Calculated properties

Task: estimate the LC-ωPBE result for a silicon dangling bond with three carbon back bonds near the interface between SiO2 and the polar surfaces of 4H-SiC (0.8 Å into the 4H-SiC from interface 1, the Si face, (0001), of 4H-SiC against SiO2, total charge 0, reaction: Si• + H2S → Si-SH + H) (remark: one path at one site in one model; more than one step, with one saddle converged; not checked against measurements).
Answer: forward barrier 1.71 eV and reverse barrier 0.15 eV